We ran PBEsol at r²SCAN's lattice on O on P's site next to Zn on Ga's site in zinc-blende GaP [F-43m] (charge 0, C3v symmetry) and found that its average O–Ga bond length (3 bonds of the defect O, 64-site supercell, single k-point) is 2.019 Å.